DFT results

When ScRhSn intermetallic (P6_3/mmc) is calculated with r2SCAN meta-GGA, the ε_2^inter(0.5 eV) is 26, the ε_2^inter(0.75 eV) is 16, the ε_2^inter(1 eV) is 9.5, the ε_2^inter(1.25 eV) is 12, the ε_2^inter(1.5 eV) is 19 and the ε_2^inter(2 eV) is 15.

We ran r2SCAN meta-GGA on SrZnGa intermetallic (Imm2) and found that its ε_2^inter(3 eV) is 12 and its ε_2^inter(5 eV) is 3.9.

We ran r2SCAN meta-GGA on LaRhCN (P4/nmm) and found that its ε_2^inter(3 eV) is 13 and its ε_2^inter(5 eV) is 7.9.

When HfTiMoCu intermetallic (F-43m) is calculated with r2SCAN meta-GGA, the ε_2^inter(0.5 eV) is 50, the ε_2^inter(0.75 eV) is 71, the ε_2^inter(1 eV) is 61, the ε_2^inter(1.25 eV) is 37, the ε_2^inter(1.5 eV) is 34 and the ε_2^inter(2 eV) is 24.

When dhcp Y is calculated with r2SCAN meta-GGA, the ε_2^inter(3 eV) is 11 and the ε_2^inter(5 eV) is 3.4.

We ran r2SCAN meta-GGA on HfIrGa2 intermetallic (Cmcm) and found that its ε_2^inter(3 eV) is 16 and its ε_2^inter(5 eV) is 11.

We ran r2SCAN meta-GGA on Au2InSn3 intermetallic (Ibam) and found that its ε_2^inter(3 eV) is 12 and its ε_2^inter(5 eV) is 3.0.

When Sr2Cu4AuGe3 (strontium copper gold germanide) (P-4m2) is calculated with r2SCAN meta-GGA, the ε_2^inter(3 eV) is 7.4 and the ε_2^inter(5 eV) is 6.5.

When Sc3TiP4 (scandium titanium phosphide) (Cmmm) is calculated with r2SCAN meta-GGA, the ε_2^inter(3 eV) is 12 and the ε_2^inter(5 eV) is 8.9.

When CuNiS2 (copper nickel sulfide) (Pmn2_1) is calculated with r2SCAN meta-GGA, the ε_2^inter(3 eV) is 4.5 and the ε_2^inter(5 eV) is 6.2.

We ran r2SCAN meta-GGA on HfCu4Zn8 intermetallic (I4/mmm) and found that its ε_2^inter(3 eV) is 14 and its ε_2^inter(5 eV) is 7.2.

We ran r2SCAN meta-GGA on SrPd2B2C (I4/mmm) and found that its ε_2^inter(0.5 eV) is 9.1, its ε_2^inter(0.75 eV) is 11, its ε_2^inter(1 eV) is 12, its ε_2^inter(1.25 eV) is 12, its ε_2^inter(1.5 eV) is 18 and its ε_2^inter(2 eV) is 15.

When ScMgSn2 intermetallic (P4/mmm) is calculated with r2SCAN meta-GGA, the ε_2^inter(3 eV) is 12 and the ε_2^inter(5 eV) is 7.8.

We ran r2SCAN meta-GGA on Ca2Pd9Bi intermetallic (P4/mmm) and found that its ε_2^inter(0.5 eV) is 51, its ε_2^inter(0.75 eV) is 36, its ε_2^inter(1 eV) is 38, its ε_2^inter(1.25 eV) is 31, its ε_2^inter(1.5 eV) is 26 and its ε_2^inter(2 eV) is 21.

When Ca2AgZn16 intermetallic (R3m) is calculated with r2SCAN meta-GGA, the ε_2^inter(0.5 eV) is 156, the ε_2^inter(0.75 eV) is 75, the ε_2^inter(1 eV) is 44, the ε_2^inter(1.25 eV) is 30, the ε_2^inter(1.5 eV) is 27 and the ε_2^inter(2 eV) is 24.

When LaNi2GaSi (P4/nmm) is calculated with r2SCAN meta-GGA, the ε_2^inter(0.5 eV) is 87, the ε_2^inter(0.75 eV) is 39, the ε_2^inter(1 eV) is 20, the ε_2^inter(1.25 eV) is 17, the ε_2^inter(1.5 eV) is 16 and the ε_2^inter(2 eV) is 14.

We ran r2SCAN meta-GGA on Th3AuC (Cmcm) and found that its ε_2^inter(3 eV) is 11 and its ε_2^inter(5 eV) is 5.7.

We ran r2SCAN meta-GGA on NiRu5Ga6 intermetallic (Immm) and found that its ε_2^inter(3 eV) is 11 and its ε_2^inter(5 eV) is 5.4.

When Cu6ScO8 (Fm-3m) is calculated with r2SCAN meta-GGA, the ε_2^inter(0.5 eV) is 12, the ε_2^inter(0.75 eV) is 6.5, the ε_2^inter(1 eV) is 9.2, the ε_2^inter(1.25 eV) is 8.2, the ε_2^inter(1.5 eV) is 6.7 and the ε_2^inter(2 eV) is 3.2.

We ran r2SCAN meta-GGA on Nb5Mo4Ru intermetallic (P4/mmm) and found that its ε_2^inter(0.5 eV) is 144, its ε_2^inter(0.75 eV) is 49, its ε_2^inter(1 eV) is 48, its ε_2^inter(1.25 eV) is 42, its ε_2^inter(1.5 eV) is 34 and its ε_2^inter(2 eV) is 26.

When Ba2RhPdBi4 (Amm2) is calculated with r²SCAN+rVV10, the ε_2^inter(3 eV) is 8.9 and the ε_2^inter(5 eV) is 7.7.

When Mn3GeN (Pm-3m) is calculated with r2SCAN meta-GGA, the ε_2^inter(3 eV) is 12 and the ε_2^inter(5 eV) is 7.5.

When Zr10Zn3Bi3 intermetallic (P-62m) is calculated with r2SCAN meta-GGA, the ε_2^inter(3 eV) is 11 and the ε_2^inter(5 eV) is 10.

We ran r2SCAN meta-GGA on Ag5Al2 intermetallic (Immm) and found that its ε_2^inter(3 eV) is 5.6 and its ε_2^inter(5 eV) is 3.6.

When Zr6AlSb2 (zirconium aluminum antimonide) (P-62m) is calculated with r2SCAN meta-GGA, the ε_2^inter(0.5 eV) is 32, the ε_2^inter(0.75 eV) is 35, the ε_2^inter(1 eV) is 32, the ε_2^inter(1.25 eV) is 36, the ε_2^inter(1.5 eV) is 35 and the ε_2^inter(2 eV) is 19.

We ran r2SCAN meta-GGA on Mo2Zn9Ga3 intermetallic (P-3m1) and found that its ε_2^inter(0.5 eV) is 32, its ε_2^inter(0.75 eV) is 13, its ε_2^inter(1 eV) is 7.2, its ε_2^inter(1.25 eV) is 7.1, its ε_2^inter(1.5 eV) is 11 and its ε_2^inter(2 eV) is 10.

When Y4C2F (Imma) is calculated with r2SCAN meta-GGA, the ε_2^inter(3 eV) is 5.7 and the ε_2^inter(5 eV) is 5.2.

When KEuS2 (potassium europium sulfide) (R-3m) is calculated with r²SCAN+rVV10, the ε_2^inter(3 eV) is 0.65 and the ε_2^inter(5 eV) is 3.3.

When La2RuIrGe4 (lanthanum ruthenium iridium germanide) (Amm2) is calculated with r2SCAN meta-GGA, the ε_2^inter(3 eV) is 10 and the ε_2^inter(5 eV) is 9.5.

When LaNiIr2Al4 intermetallic (R-3m) is calculated with r2SCAN meta-GGA, the ε_2^inter(3 eV) is 9.1 and the ε_2^inter(5 eV) is 5.6.

We ran r2SCAN meta-GGA on Y3Cu4B4C3 (I4/mmm) and found that its ε_2^inter(3 eV) is 10 and its ε_2^inter(5 eV) is 5.8.

When LaCoB (lanthanum cobalt boride) (P4/nmm) is calculated with r²SCAN+rVV10, the ε_2^inter(3 eV) is 9.7 and the ε_2^inter(5 eV) is 5.4.